Simulation summary

compound, symmetry, method, remark, ΔH_mix relative to SrCaCo4Ga4 (F222) and SrCaCo4B4 (F222) [meV atom⁻¹]
Ga2Co4CaSrB2, C2, MACE-MPA-0 (machine-learned potential), doubtful: the cell and its end members may not have kept one structure, 82.59